Simulation summary

Q: What does r2SCAN+rVV10 give for the band of the Si-H stretch of SiH bonded to Ge and two Si (one mode per cell) at the reacting site after the step Cl* + H* → HCl(g) (at two bonded surface atoms (Si-Cl and Ge-H)) on otherwise H-saturated Si(110) surface (cell covering 1.3 square nanometres) (remark: the product may have lower forms)?
A: The wave number (harmonic) is 2130 cm⁻¹, the anharmonic wavenumber ν̃_anh (Morse approximation) is 2049 cm⁻¹ and the harmonic frequency of the deuterated isotopologue (D replacing H) is 1531 cm⁻¹.

Task: estimate the RPBE at r2SCAN's lattice result for H_i-V_Si in alpha-quartz SiO2 (charge +1, C1 symmetry, local vibrational mode: the 2nd highest of 3 found about its light atoms, mainly a stretch of O-O) (remark: its lab check passed, but had no case like this; further local modes may be missing; may depend on the cell's size and k-points).
Answer: wave number within the harmonic approximation 1567 cm⁻¹